{"formula": "CaCu2Zn3", "sg": "P6/mmm, no. 191", "case": "neutral missing Zn atom, cell size N_atoms = 36", "xc": "DFT (r2SCAN)", "DOS within ~0.4 eV of E_F [states/eV per atom]": 0.433}